First-principles data

amorphous InGaZnO4 of low density (5.24 g/cm³), O atom (bonded to 2 In and 1 Zn; 2.69 Å from the defect) at interstitial H (charge -1; as H on metal; nearest metals In at 1.8 Å, Zn at 2.0 Å, Zn at 2.4 Å, Zn at 2.5 Å and In at 3.2 Å)
functional: DFT-r2SCAN
remark: not checked against measurements; a learned potential made the glass; usually not the lowest form at this charge; without the cell's charged background, about 0.2 eV higher per unit of positive charge; with the core hole its sign may differ
ΔE_B(O 1s, initial state) with respect to the pristine-film O average: -0.40 eV
initial-state chemical shift of the O 1s XPS binding energy from the same atom's defect-free value: -0.21 eV